{"formula": "MgV2S4", "sg": "C2/m", "xc": "PBEsol", "lowest zone-centre optic mode frequency (negative when imaginary) [cm⁻¹]": 163.7}
{"formula": "intermetallic AuZn5", "sg": "P-62m", "case": "-1% biaxial strain parallel to (0001)", "xc": "MACE-MPA-0 (machine-learned potential)", "lowest zone-centre optic mode frequency (negative when imaginary) [cm⁻¹]": 52.54}
{"formula": "ordered MgSn2S2.5Se0.5", "sg": "Pmm2", "xc": "PBEsol", "lowest zone-centre optic mode frequency (negative when imaginary) [cm⁻¹]": -56.16}
{"formula": "rubidium lithium cadmium oxide (RbLiCdO2)", "sg": "C2/m", "case": "+3% biaxial strain parallel to (001)", "xc": "r2SCAN", "lowest zone-centre optic mode frequency (negative when imaginary) [cm⁻¹]": 52.02, "average high-frequency dielectric constant": 3.565, "zero-frequency electronic refractive index (directional average)": 1.888}